[r²SCAN with the gap of HSE06, with independent particles] AsO6Sb3 (space group P2_1): film k at 193 nm = 1.01, optical constant n of the film at a wavelength of 193 nm = 2.09
[r²SCAN+rVV10, with independent particles] Ru2GaAl (space group Fm-3m): film k at 193 nm = 0.89, optical constant n of the film at a wavelength of 193 nm = 2.65, layer thickness d (OD = 3, λ = 193 nm) = 115 nm